Simulation summary

Cs₂Rb₂S₃Se₃ in Cm, No. 8 / DFT (PBE) / average of the 8 shortest interatomic distances from the Cs site: 3.700 Å